First-principles data

Q: What does HSE06+D3(BJ) give for substitutional C in orthorhombic black phosphorus (substituted fraction x = 1/24) (remark: doubtful: it includes the strain energy of another functional's geometry)?
A: The ΔE_sub is 2.05 eV.

Task: estimate the r²SCAN result for Ga substituting for Ge in YCu6Ge2 (yttrium copper germanide) (P4/mmm) (substituted fraction x = 1/8).
Answer: ΔE_sub -0.06 eV

Q: What does BEEF-vdW give for Pb substituting for Ge (site 3 of 3) in Ge3Si (Pmma) (1 in 24) (remark: doubtful: it includes the strain energy of another functional's geometry)?
A: The ΔE_sub is 1.19 eV.

Task: estimate the r²SCAN result for N substituting for O (site 2 of 4) in monoclinic lithium barium phosphate (substituted fraction x = 1/24).
Answer: ΔE_sub 5.33 eV

Q: What does SevenNet-0 (machine-learned potential) give for Li substituting for Ni in intermetallic Ni3Sn (P63/mmc) (substituted fraction x = 1/18)?
A: The ΔE_sub is -0.34 eV.

Task: estimate the GGA-PBEsol result for Sn substituting for Mo (site 1 of 2) in β′-molybdenum trioxide (substituted fraction x = 1/8).
Answer: ΔE_sub 5.67 eV

Task: estimate the HSE result for N substituting for O (2-fold site) in IrCu2O5 (iridium copper oxide) (C2/c) (substituted fraction x = 1/30) (remark: doubtful: it includes the strain energy of another functional's geometry).
Answer: ΔE_sub 2.70 eV

Q: What does r²SCAN give for As substituting for Al in double perovskite strontium aluminum tantalate (substituted fraction x = 1/4)?
A: The ΔE_sub is 7.76 eV.

Task: estimate the GGA-PBEsol result for In substituting for Cu (site 2 of 2) in enargite Cu3AsS4 (substituted fraction x = 1/12).
Answer: ΔE_sub 0.35 eV

Q: What does r²SCAN give for Co substituting for Si in Fe2Al3Si (iron aluminum silicide) (Fd-3m) (substituted fraction x = 1/4) (remark: doubtful)?
A: The ΔE_sub is 0.98 eV.

Q: What does r²SCAN give for Al substituting for Ga in intermetallic OsGa2 (Fddd) (substituted fraction x = 1/24)?
A: The ΔE_sub is -0.65 eV.

Q: What does SCAN+rVV10 give for Sb substituting for Si in SnSiGe2 (Amm2) (1 in 8) (remark: doubtful: it includes the strain energy of another functional's geometry)?
A: The ΔE_sub is 0.56 eV.

Q: What does rev-vdW-DF2 give for Zn substituting for Pd (4-fold site) in LaPd2Al2 (P4/nmm) (1 in 16) (remark: doubtful: it includes the strain energy of another functional's geometry)?
A: The ΔE_sub is 1.03 eV.

Task: estimate the WC result for Pb substituting for Zn in wurtzite zinc selenide (P63mc) (substituted fraction x = 1/18) (remark: doubtful: it includes the strain energy of another functional's geometry).
Answer: ΔE_sub 1.28 eV

Q: What does MACE-MPA-0 (machine-learned potential) give for Sb substituting for S in Rb2Zn3S4 (rubidium zinc sulfide) (Ibam) (substituted fraction x = 1/16)?
A: The ΔE_sub is 2.33 eV.

Task: estimate the GGA-PBEsol result for Ga substituting for Fe in intermetallic FeCo2Ni (P4/mmm) (substituted fraction x = 1/8).
Answer: ΔE_sub -0.56 eV